{"formula": "VCl3", "sg": "P-1", "xc": "r2SCAN+U+rVV10", "Vzz at the V nucleus [×10²¹ V/m²]": -8.47, "(Vxx − Vyy)/Vzz at the V site": 0.05, "magnitude of the V quadrupole coupling constant [MHz]": 10.7, "highest zero-field quadrupole resonance frequency of the V nuclei [MHz]": 2.28}